First-principles data

* amorphous In-Ga mixed oxide with a molar In-to-Ga ratio of 1:5, metal with a share of the trapped electrons at an O vacancy holding one H (charge -1; with two electrons trapped on metals): LAK ΔSCF on r2SCAN geometries (remark: not checked against measurements; a learned potential made the glass; some sites may ionize in a larger cell; some sites include a lasting rearrangement of the glass; most sites are probably less stable than at charge +1) 1-standard-deviation spread of the In 3d XPS chemical shift over the 13 sites at which that atom is indium 0.31 eV
* amorphous In-Zn mixed oxide with a molar In-to-Zn ratio of 1:1, metal atom (of those within 4 Å) whose 1s level changes most at an O vacancy (charge +2): LAK ΔSCF on r2SCAN geometries (remark: not checked against measurements; a learned potential made the glass; some sites aren't minima in HSE06; some sites include a lasting rearrangement of the glass) 1-standard-deviation spread of the In 3d XPS chemical shift over the 15 sites at which that atom is indium 0.27 eV
* amorphous InGaZnO4 of low density (4.75 g/cm³), metal with a share of the trapped electrons at an O vacancy holding one H (charge -1; with two electrons trapped on metals): r2SCAN ΔSCF (remark: not checked against measurements; a learned potential made the glass; most sites may ionize in a larger cell; some sites aren't minima in HSE06; some sites include a lasting rearrangement of the glass; most sites are probably less stable than at charge +1) 1-standard-deviation spread of the In 3d XPS chemical shift over the 30 sites at which that atom is indium 0.41 eV
* In-Ga-Zn oxide (amorphous, 2:1:2 metal atomic ratio), nearest metal to an H on metal at interstitial H (charge -1): r2SCAN ΔSCF (remark: not checked against measurements; a learned potential made the glass; some sites aren't minima in HSE06; some sites include a lasting rearrangement of the glass; most sites probably have a lower form) 1-standard-deviation spread of the In 3d XPS chemical shift over the 7 sites at which that atom is indium 0.19 eV